Computed values

CaCu₂Sn₂ (C2/m), uniaxial strain ∥ [001]: -1%
functional: PBEsol
density of states N(E) averaged over approximately E_F ± 0.2 eV: 0.372 states/eV per atom
E_strain: 0.710 meV per atom
σ_uniaxial (tensile > 0): -0.992 GPa

Cu2Ga2Al (P-3m1)
functional: HSE06
density of states N(E) averaged over approximately E_F ± 0.2 eV: 0.307 states/eV per atom

W₂RuIr (I4/mmm)
functional: r2SCAN+SOC
density of states N(E) averaged over approximately E_F ± 0.2 eV: 0.740 states/eV per atom
average Fermi velocity: 5.862 10⁵ m/s

Cu2Si (P4/nmm), on the lattice of Ni2Si
functional: PBEsol
density of states N(E) averaged over approximately E_F ± 0.2 eV: 0.274 states/eV per atom
ħω_p (directional average): 8.941 eV
in-plane Drude plasma frequency: 9.710 eV
ħω_p,c: 7.159 eV
orientationally averaged ρλ figure of merit: 6.822 10⁻¹⁶ Ω m²
in-plane ρ_0 × λ (⊥ c): 5.831 10⁻¹⁶ Ω m²

ordered Ge₀.₂₅Si₀.₇₅ (R3̄), +0.5% biaxial strain parallel to (0001)
functional: LDA
density of states N(E) averaged over approximately E_F ± 0.2 eV: 0.121 states/eV per atom

WNi₂ (Immm)
functional: r2SCAN
density of states N(E) averaged over approximately E_F ± 0.2 eV: 0.567 states/eV per atom
average Fermi velocity: 4.356 10⁵ m/s
Hill-averaged shear modulus G_H: 110.1 GPa
E_VRH: 291.3 GPa
Poisson's ratio (Voigt–Reuss–Hill average): 0.323
v_L (polycrystal): 5.537 km/s

RuNiMgGa (F-43m), on the lattice of RuNiZnGa
functional: r2SCAN
density of states N(E) averaged over approximately E_F ± 0.2 eV: 0.352 states/eV per atom
average Fermi velocity: 6.235 10⁵ m/s
largest local magnetic moment (spin contribution): 0.000 Bohr magnetons
ħω_p (directional average): 5.546 eV
orientationally averaged ρλ figure of merit: 10.75 10⁻¹⁶ Ω m²

V3CN2 (Amm2), on the lattice of Ta3CN2
functional: PBEsol
density of states N(E) averaged over approximately E_F ± 0.2 eV: 0.347 states/eV per atom
ħω_p (directional average): 2.731 eV
orientationally averaged ρλ figure of merit: 21.14 10⁻¹⁶ Ω m²